rhombohedral LuAlB$_2$O$_6$ (#148) | OFR2 | electron effective mass m*: 1.33 m0
trigonal Al$_8$P$_4$As$_3$Sb (#156) | HSE06 hybrid DFT | electron effective mass m*: 0.38 m0
AcAgOSe (P4/nmm) | DFT-LDA | electron effective mass m*: 0.17 m0
Ba2LaAgF8 (I4/mmm) | r²SCAN+D4 | electron effective mass m*: 0.65 m0